First-principles data

We ran DFT (PBEsol) on Co9Al2Ga (space group Immm) and found that its energy of mixing ΔE$_{mix}$ (reference states: Co$_3$Al and Co$_3$Ga, both in space group Fm$\bar{3}$m) is -1.226 meV atom⁻¹, its VRH Poisson's ratio is 0.345, its longitudinal sound velocity v$_l$ (polycrystalline) is 6.046 km/s, its polycrystalline transverse sound velocity is 2.938 km/s and its Debye temperature from elastic constants is 441.9 K.